{"compound": "VSeTe", "space_group": "P3m1", "method": "PBEsol+DMFT", "largest lasting moment of a d shell in the paramagnet [μB]": 0.993, "largest instantaneous moment of a d shell [μB]": 2.090, "mass enhancement of the quasiparticles": 1.999}
{"compound": "I6 Li2 Ti1", "space_group": "R-3, no. 148", "system": "constrained to the Li2HfI6 lattice", "method": "PBEsol+DMFT", "largest lasting moment of a d shell in the paramagnet [μB]": 0.023, "largest instantaneous moment of a d shell [μB]": 1.367}
{"compound": "Mo2 Si1", "space_group": "P-62m, no. 189", "method": "PBEsol+DMFT", "largest lasting moment of a d shell in the paramagnet [μB]": 0.103, "largest instantaneous moment of a d shell [μB]": 1.759, "mass enhancement of the quasiparticles": 1.121}
{"compound": "Ca1 Ga2 Ru1", "space_group": "P4/mmm, no. 123", "method": "PBEsol+DMFT", "largest lasting moment of a d shell in the paramagnet [μB]": 0.076, "largest instantaneous moment of a d shell [μB]": 1.452, "mass enhancement of the quasiparticles": 1.062}
{"compound": "Al1 Ge1 Mo6", "space_group": "Pm-3, no. 200", "method": "PBEsol+DMFT", "largest lasting moment of a d shell in the paramagnet [μB]": 0.084, "largest instantaneous moment of a d shell [μB]": 1.751, "mass enhancement of the quasiparticles": 1.100}
{"compound": "Ti4CuGaN2", "space_group": "P-6m2", "method": "PBEsol+DMFT", "largest lasting moment of a d shell in the paramagnet [μB]": 0.097, "largest instantaneous moment of a d shell [μB]": 1.550, "mass enhancement of the quasiparticles": 1.161}
{"compound": "Ag1 Nb1 Zr1", "space_group": "I4mm, no. 107", "method": "PBEsol+DMFT", "largest lasting moment of a d shell in the paramagnet [μB]": 0.144, "largest instantaneous moment of a d shell [μB]": 1.774, "mass enhancement of the quasiparticles": 1.060}
{"compound": "FeIr2Rh", "space_group": "I-4m2", "system": "at 2 GPa", "method": "PBEsol+DMFT", "largest lasting moment of a d shell in the paramagnet [μB]": 1.856, "largest instantaneous moment of a d shell [μB]": 2.441, "mass enhancement of the quasiparticles": 2.618}
{"compound": "MgNiO2", "space_group": "I41/amd", "system": "-1% biaxial strain in the (001) plane", "method": "PBEsol+DMFT", "remark": "not the ground state", "largest lasting moment of a d shell in the paramagnet [μB]": 1.880, "largest instantaneous moment of a d shell [μB]": 1.909}
{"compound": "I4 Mg1 V1", "space_group": "R-3m, no. 166", "method": "PBEsol+DMFT", "largest lasting moment of a d shell in the paramagnet [μB]": 3.025, "largest instantaneous moment of a d shell [μB]": 3.115}
{"compound": "Ba1 P2 Rh1 Ru1", "space_group": "I-4m2, no. 119", "method": "PBEsol+DMFT", "largest lasting moment of a d shell in the paramagnet [μB]": 0.036, "largest instantaneous moment of a d shell [μB]": 1.453, "mass enhancement of the quasiparticles": 1.049}
{"compound": "Ir1 Pt1 Rh1 Ti1", "space_group": "Pmmm, no. 47", "method": "PBEsol+DMFT", "largest lasting moment of a d shell in the paramagnet [μB]": 0.050, "largest instantaneous moment of a d shell [μB]": 1.563, "mass enhancement of the quasiparticles": 1.066}
{"compound": "Pd2Si (palladium silicide)", "space_group": "Fm-3m, no. 225", "method": "PBEsol+DMFT", "largest lasting moment of a d shell in the paramagnet [μB]": 0.028, "largest instantaneous moment of a d shell [μB]": 0.757, "mass enhancement of the quasiparticles": 1.022}
{"compound": "K3MgCoBiO6", "space_group": "C2", "method": "PBEsol+DMFT", "largest lasting moment of a d shell in the paramagnet [μB]": 2.887, "largest instantaneous moment of a d shell [μB]": 2.910}
{"compound": "A15 Mo3Ge", "method": "PBEsol+DMFT", "largest lasting moment of a d shell in the paramagnet [μB]": 0.047, "largest instantaneous moment of a d shell [μB]": 1.748, "mass enhancement of the quasiparticles": 1.100}
{"compound": "Fe2 Ni1 W1", "space_group": "P4/mmm, no. 123", "method": "PBEsol+DMFT", "largest lasting moment of a d shell in the paramagnet [μB]": 0.638, "largest instantaneous moment of a d shell [μB]": 1.883, "mass enhancement of the quasiparticles": 1.863}
{"compound": "Nb2 Pt2 Sr1", "space_group": "I4/mmm, no. 139", "method": "PBEsol+DMFT", "largest lasting moment of a d shell in the paramagnet [μB]": 0.308, "largest instantaneous moment of a d shell [μB]": 1.817, "mass enhancement of the quasiparticles": 1.176}
{"compound": "NiB", "space_group": "P63/mmc", "method": "PBEsol+DMFT", "largest lasting moment of a d shell in the paramagnet [μB]": 0.058, "largest instantaneous moment of a d shell [μB]": 1.042, "mass enhancement of the quasiparticles": 1.238}
{"compound": "Al1 Mn2 Mo1", "space_group": "Fm-3m, no. 225", "system": "-1.5% equibiaxial strain in (001)", "method": "PBEsol+DMFT", "largest lasting moment of a d shell in the paramagnet [μB]": 1.264, "largest instantaneous moment of a d shell [μB]": 2.384, "mass enhancement of the quasiparticles": 2.467}
{"compound": "B4 Fe1 Mn3", "space_group": "Pm, no. 6", "method": "PBEsol+DMFT", "largest lasting moment of a d shell in the paramagnet [μB]": 1.293, "largest instantaneous moment of a d shell [μB]": 2.261, "mass enhancement of the quasiparticles": 2.783}
{"compound": "MnCoZn4", "space_group": "P4/mmm", "system": "-3% uniaxial strain along [100]", "method": "PBEsol+DMFT", "largest lasting moment of a d shell in the paramagnet [μB]": 2.754, "largest instantaneous moment of a d shell [μB]": 3.075}
{"compound": "HgMn3S2Te2", "space_group": "R3m", "method": "PBEsol+DMFT", "remark": "not the ground state", "largest lasting moment of a d shell in the paramagnet [μB]": 4.562, "largest instantaneous moment of a d shell [μB]": 4.601}
{"compound": "In1 Ni3", "space_group": "Pm-3m, no. 221", "system": "under uniaxial strain of +2.4% in the [001] direction, other dimensions fixed", "method": "PBEsol+DMFT", "largest lasting moment of a d shell in the paramagnet [μB]": 0.226, "largest instantaneous moment of a d shell [μB]": 1.006, "mass enhancement of the quasiparticles": 1.960}
{"compound": "Bi1 Se2 Ti1", "space_group": "P-6m2, no. 187", "method": "PBEsol+DMFT", "largest lasting moment of a d shell in the paramagnet [μB]": 0.417, "largest instantaneous moment of a d shell [μB]": 1.584, "mass enhancement of the quasiparticles": 1.391}